rhombohedral lead cadmium sulfide (PbCd₃S₄) in R3m by PET-MAD-S 1.6 (machine-learned potential) (remark: without LO-TO splitting) => maximum zone-center phonon frequency (no LO-TO splitting) 298 1/cm